{"compound": "Σ13 (510)[001] symmetric tilt grain boundary in diamond-cubic Ge", "method": "r2SCAN", "remark": "not checked against measurements; may depend on the cell's size", "work of separation [J/m²]": 1.75}
{"compound": "diamond cubic Si", "space_group": "Fd-3m, no. 227", "system": "Te–vacancy pair, charge -1, spin 1/2, about Cs symmetry, nucleus: Si with 4 Si at 2.36 Å, 4.01 Å from the atom with the most spin, mean of 2 alike", "method": "DD-PBE0 on HSE06 geometries", "remark": "the isotropic part lacks core polarization", "isotropic ²⁹Si hyperfine coupling a [MHz]": -11.5, "axial ²⁹Si hyperfine coupling b (A∥ = a + 2b) [MHz]": -2.41}
{"compound": "Si2N2O", "space_group": "Cmc21", "system": "Cu on Si's site, charge 0, spin 3/2, about C1 symmetry, nucleus: Si with 1 O at 1.61 Å and 3 N at 1.70 to 1.75 Å, 3.11 Å from the atom with the most spin", "method": "r²SCAN on HSE06 geometries", "remark": "the isotropic part lacks core polarization", "isotropic ²⁹Si hyperfine coupling a [MHz]": 8.42, "axial ²⁹Si hyperfine coupling b (A∥ = a + 2b) [MHz]": -0.50}
{"compound": "Ta(NH)I5_ad + H_ad → Ta(NH)I4_ad + HI_ad on TaN(10-11) (ε phase, N-terminated)", "method": "r²SCAN+rVV10//rev-vdW-DF2", "remark": "this method puts whole depositions too far uphill; may include the slab's own magnetism; a pose with a barely broken bond is lower", "reaction energy (each species adsorbed separately) [eV]": -1.35}